Calculations on the (11-20) surface plane of MgZnSe2 (magnesium zinc selenide) in P3m1, No. 156 (thickness t = 6.1 Å) with PET-OMAD-S (machine-learned potential) yield a γ_surf of 0.4 J/m2.
Calculations on the (110) surface of LiZnN in F-43m (10.3 Å film) with PET-OMAD-S (machine-learned potential) yield a γ_surf of 1.1 J/m2.
Calculations on GeZrO4(010) in Cmmm, No. 65 (thickness t = 6.7 Å) with PET-OMAD-S (machine-learned potential) yield a γ_surf of 0.9 J/m2.
Calculations on the (110) surface plane of germanium diselenide (GeSe2) in I-42d, No. 122 (thickness t = 12.9 Å) with PET-OMat-S (machine-learned potential) yield a γ_surf of 0.4 J/m2.